DFT results

tetragonal Hf1 Mo1 O8 Ti2 (P422) by BLYP → electronic density of states near the Fermi level (within about 0.4 eV) 0.512 states/eV per atom
monoclinic Mo3 S6 Se2 Ta1 (Pm) by GFN1-xTB (tight binding) → electronic density of states near the Fermi level (within about 0.4 eV) 0.273 states/eV per atom
monoclinic O8 Ti2 V1 W1 (C2/m), +0.5% biaxial strain in the (010) plane by GGA-PBE → electronic density of states near the Fermi level (within about 0.4 eV) 0.465 states/eV per atom, spin polarisation near the Fermi level 50.92 %, maximum spin magnetic moment on a single atom 1.769 Bohr magnetons, strain energy E<sub>s</sub> 0.517 meV/atom, mean biaxial stress (tension positive) 1.801 GPa
orthorhombic Ge3 Ni8 Si1 (Imm2), at 6 GPa by GGA-PBEsol → electronic density of states near the Fermi level (within about 0.4 eV) 0.514 states/eV per atom